First-principles data

rev-vdW-DF2 gives monoclinic Hf2S4Se2Zr (C2/m) a harmonic mean of the directional hole effective masses of 0.538 m0.
DFT-r2SCAN gives orthorhombic AsIn3P2 (Cmc21) a harmonic mean of the directional hole effective masses of 0.160 m0.
PBE+D3(BJ) gives monoclinic Mg2N6Si3Zn (Cm) (remark: doubtful) a harmonic mean of the directional hole effective masses of 0.807 m0.
DFT-PBEsol predicts that cubic VCoSi (vanadium cobalt silicide) (F-43m) has a harmonic mean of the directional hole effective masses of 0.691 m0.
DFT-r2SCAN gives MgGe2O5 (Cmcm) (remark: doubtful) a harmonic mean of the directional hole effective masses of 2.133 m0.
DFT-r2SCAN predicts that orthorhombic ordered AlTa0.75Nb0.25O4 (Immm) has a harmonic mean of the directional hole effective masses of 1.633 m0 and a mixing enthalpy with respect to Cmmm AlNbO4 and Cmmm AlTaO4 of 0.047 meV per atom.
DFT-PBE predicts that tetragonal Bi2ScAlO6 (bismuth scandium aluminum oxide) (I4/m) has a harmonic mean of the directional hole effective masses of 1.008 m0.
revTPSS predicts that tetragonal ordered AlP0.8As0.2 (I-4) has a harmonic mean of the directional hole effective masses of 0.340 m0.
DFT-PBEsol gives monoclinic Ge2O12SiSn3 (P2) (remark: doubtful) a harmonic mean of the directional hole effective masses of 3.572 m0.
vdW-DF-C09 gives a sheet of α-germanium(II) sulfide (layer count 1) (remark: doubtful: it relaxed to a cell whose proportions differ from the given one's by over 8%) a harmonic mean of the directional hole effective masses of 0.210 m0.
PBE+D4 predicts that a sheet of monoclinic BiS3Sb (Cm) (2-layer stack) (remark: doubtful) has a harmonic mean of the directional hole effective masses of 3.244 m0.
PBEsol+D3 gives rhombohedral ordered Sn0.125Ge0.375Si0.5C (R3m) a harmonic mean of the directional hole effective masses of 0.451 m0.
DFT-PBEsol gives monoclinic Al2Cl3Ga2P3 (C2) a harmonic mean of the directional hole effective masses of 0.545 m0, an arithmetic mean of the Voigt and Reuss shear moduli of 29.77 GPa, a Hill-averaged Young's modulus of 77.03 GPa, a Hill-averaged Poisson ratio of 0.294 and a longitudinal wave speed cL in a polycrystal of 5.576 km/s.
DFT-PBEsol predicts that YScInAlN4 (Pm) has a harmonic mean of the directional hole effective masses of 0.456 m0 and a mixing enthalpy with respect to R3m YSc2AlN4 and R3m YIn2AlN4 of 26.32 meV per atom.
DFT-r2SCAN gives orthorhombic ordered Cd0.25Mg0.25Zn0.5Se0.5Te0.5 (Cmm2) a harmonic mean of the directional hole effective masses of 0.300 m0.
DFT (LDA) gives orthorhombic ordered BiSBr0.5Cl0.5 (Pmn21) a harmonic mean of the directional hole effective masses of 0.743 m0.
GLLB-SC gives monoclinic Hf2ZrS6 (hafnium zirconium sulfide) (C2/m) a harmonic mean of the directional hole effective masses of 0.719 m0.
AM05 predicts that orthorhombic Cl3Cs2F3Si (Fmm2) has a harmonic mean of the directional hole effective masses of 1.510 m0.
PBE+D3(BJ) predicts that triclinic ordered Hf0.5Ti0.5Br2.5Cl1.5 (P1) (remark: doubtful) has a harmonic mean of the directional hole effective masses of 1.543 m0.
DFT-PBE gives SiGe3N4O2 (P1) (remark: doubtful) a harmonic mean of the directional hole effective masses of 2.313 m0.
DFT-r2SCAN predicts that Ga3Al3AsP5 (Cm) has a harmonic mean of the directional hole effective masses of 0.279 m0 and a mixing enthalpy with respect to Cm GaAlAs2 and Cm GaAlP2 of 0.439 meV per atom.
PW91 gives rhombohedral ordered ScGa0.5Al0.5S3 (R3) a harmonic mean of the directional hole effective masses of 0.671 m0.
r2SCAN+rVV10 gives monoclinic ordered W0.5Mo0.5Te2 (Cm) a harmonic mean of the directional hole effective masses of 1.366 m0.
DFT (LDA) gives triclinic ordered Zn2ZrSi0.5Ge0.5N4 (P1) (remark: doubtful) a harmonic mean of the directional hole effective masses of 2.829 m0.